Calculated properties

Dy₄Se₇ (space group Pc) | r2SCAN meta-GGA (remark: 4f moments left out) | net magnetic moment: 0.00 μB per atom
pyrochlore Cd₂Ta₂O₇(111) surface | r2SCAN meta-GGA | surface energy: 1.43 J/m²
ZrGe₁₁N₁₆ (space group Pm) | r²SCANh | net magnetic moment: 0.00 μB per atom
ScFeGa₅ (space group P4/mmm) | r2SCAN meta-GGA | shear modulus: 55 GPa | Young's modulus: 138 GPa
MnAs2O6 (space group P-31m) | HSE06 hybrid DFT | calculated least direct gap: 3.72 eV | calculated band gap with spin-orbit coupling: 3.61 eV
Cs₁₆Ag₈LuSc₇Br₄₈ (space group Fm-3m) | HSEsol | volume: 32.5 Å³ per atom
BaSrZrSnO₆ (space group F-43m) | HSE06 hybrid DFT | calculated band gap: 6.09 eV
Ca₂FeRuB₂ (space group P-4m2) | r²SCAN+rVV10 | largest atomic moment: 1.98 μB | magnetisation: 0.21 T | size of the spin polarisation at Fermi level: 51 % | lead of parallel spins over the best other order: 10 meV per magnetic atom
TiGa2 (space group I41/amd), (118) surface | r2SCAN meta-GGA | surface energy: 1.36 J/m²
YCo2Si2 (space group I4/mmm), (001) surface, no spin | r2SCAN meta-GGA | surface energy: 1.84 J/m²
Ca2ZnN (space group Cmcm) | r2SCAN meta-GGA | formation energy: -0.66 eV per atom
SrGa₂B₂O₇ (space group Cmcm) | r2SCAN meta-GGA | formation energy: -2.57 eV per atom